Computed values

Crystal  System  Functional  Remark  Ta 4f7/2 BE (vs. E$_{F}$, one-point calibration to experiment) [eV]  Ta 4f7/2 CLS relative to the substrate component [eV]
clean Ta(110) surface  surface Ta atom (bonded to 10 Ta, and to F of the adsorbate; level with the adsorbate-free surface's top heavy atom; one of 5 alike) beside reacted SiF4 (split into F3Si (on Ta) and F (on Ta)), coverage 0.81 per nm²  PBEsol ΔSCF on r2SCAN+rVV10 geometries  its lab check passed, but had no case like this; other products may be lower  22.19  0.62